Calculated properties

Task: estimate the LDA result for a (11-20) slab of rhombohedral SSe4Sn5 [R-3m] (4.2 Å film) (remark: doubtful: it includes the strain energy of another functional's geometry).
Answer: surface energy 0.4 J/m²

Task: estimate the GGA-PBE result for a (100) slab of FeB-type SiTi (6.5 Å film).
Answer: surface energy 2.3 J/m²

Q: What does LAK give for a (001) slab of monoclinic BaS3Se [P2_1/m] (13.6 Å film) (remark: doubtful: it includes the strain energy of another functional's geometry)?
A: The surface energy is 0.2 J/m².

Q: What does PET-OMAD-S (machine-learned potential) give for the (010) surface of CaCdZn [Ima2] (8.0 Å film)?
A: The surface energy is 0.8 J/m².

Task: estimate the GGA-PBEsol result for a (100) slab of tetragonal Al4CuRh [I422] (9.0 Å film).
Answer: surface energy 1.7 J/m²

Q: What does PET-OMat-S+D3(BJ) (machine-learned potential) give for a (001) slab of monoclinic HfO4Zr [P2_1] (15.8 Å film)?
A: The surface energy is 2.5 J/m².

Task: estimate the PBE+D3(BJ) result for a (100) slab of tetragonal BiCuOTe [P4/nmm] (6.0 Å film) (remark: doubtful: it includes the strain energy of another functional's geometry).
Answer: surface energy 0.7 J/m²

Task: estimate the SevenNet-l3i5 (machine-learned potential) result for a (100) slab of β-AlGaO3 (11.5 Å film).
Answer: surface energy 0.6 J/m²